AlCu (space group Pmmn) (under biaxial strain of +1.2% in the (010) plane) was studied in r2SCAN, where its calculated band gap E$_{g}$ equals 0.00 eV. In experiments on unstrained AlCu (body-centered orthorhombic), the band gap is 0 eV (metallic, no gap).